{"formula": "μ-Nb7Co6", "case": "(10-14) slab", "xc": "r2SCAN", "vacuum work function [eV]": 4.07}
{"formula": "HfTi3", "sg": "P6/mmm, No. 191", "case": "(10-11) slab", "xc": "r²SCAN+rVV10", "vacuum work function [eV]": 3.73}